Calculated properties

* Ga1 N1, defect pair of a substitutional indium impurity at the gallium site and a substitutional boron impurity at the gallium site, charge +1, spin 1/2, about C1 symmetry, nucleus: Ga with 4 N at 1.91 to 1.93 Å, 1.93 Å from the atom with the most spin: hybrid DFT (HSE06) ⁶⁹Ga quadrupole coupling constant 12.3 MHz, asymmetry of the EFG tensor 0.07, Voronoi atomic spin population ρ -0.005 electrons, s-orbital spin population in the atom's PAW sphere -0.005 electrons, l = 1 component of the spin population in the atom's PAW sphere -0.011 electrons, d-projected spin magnetization within the atom's PAW sphere 0.009 electrons
* beta-Ga₂O₃, defect pair of a substitutional zinc impurity at the gallium site and a substitutional fluorine impurity at the oxygen site, charge +1, spin 1/2, on the Ga site with 4 O at a mean 1.84 Å and the O site with 3 Ga at a mean 1.91 Å, about C1 symmetry, nucleus: Ga with 6 O at 1.92 to 2.07 Å, 2.03 Å from the atom with the most spin: DD-PBE0 on HSE06 geometries (remark: the sign means little, as η is near 1) ⁶⁹Ga quadrupole coupling constant 11.1 MHz